Calculated properties

With DFT-PBE, we obtain for Ba3B6SnGeO16 (P1) (remark: doubtful: it includes the strain energy of another functional's geometry) an alloy formation enthalpy from the P-1 parent compounds Ba3B6Ge2O16 and Ba3B6Sn2O16 of 6.548 meV per atom.